Computed values

Calculations on the (11-20) facet of TaFeGe (No. 186) (8.1 Å film) with r2SCAN yield a density of states N(E) averaged over approximately E_F ± 0.2 eV of 0.536 states/eV per atom, a DOS spin polarization near E_F of -11.35 % and a maximum local spin moment of 2.950 Bohr magnetons. With HSE06, we obtain for the (10-10) facet of CaZnGe (No. 189) (6.0 Å film) a density of states N(E) averaged over approximately E_F ± 0.2 eV of 0.539 states/eV per atom. With rVV10, we obtain for the (100) facet of BaCuSi (No. 129) (6.2 Å film) a density of states N(E) averaged over approximately E_F ± 0.2 eV of 0.648 states/eV per atom. Calculations on the (110) facet of CaLaZnIn (No. 216) (5.3 Å film) with r2SCAN yield a density of states N(E) averaged over approximately E_F ± 0.2 eV of 0.533 states/eV per atom.